rev-vdW-DF2 gives a vertical heterostructure of one GaSe monolayer on one polar α-In₂Se₃-type In₂Te₃ monolayer (30°-twisted 2×2-on-√3×√3 heterostructure, misfit strain in the polar layer, its octahedral side in contact, its dipole directed away from GaSe) (remark: not checked against measurements) a conduction-band offset (CBO) of GaSe with respect to the polar layer of 1.128 eV and a GaSe CBM referenced to the vacuum level on the polar-layer side of -3.087 eV.
optB86b-vdW predicts that monolayer HfSe2 on a polar monolayer of CuBiP2Se6 (√3×√3 on 1×1 cells, rotated by 30°, the polar layer strained to fit, the polar layer's dipole towards HfSe2, which lies on its side with the Cu) (remark: not checked against measurements) has a conduction-band offset (CBO) of HfSe₂ with respect to the polar layer of -0.825 eV and a HfSe₂ CBM referenced to the vacuum level on the polar-layer side of -5.347 eV.
optB86b-vdW predicts that monolayer GaSe-type InTe on a polar α-In₂Se₃-type Ga₂Se₃ monolayer (√3×√3 on 2×2 cells, rotated by 30°, the polar layer strained to fit, the polar layer's dipole towards GaSe-type InTe, which lies on its fourfold side) (remark: not checked against measurements) has a conduction band offset (GaSe-type InTe's edge minus the polar layer's) of -0.269 eV and a conduction band edge of GaSe-type InTe relative to the vacuum below the polar layer of -5.285 eV.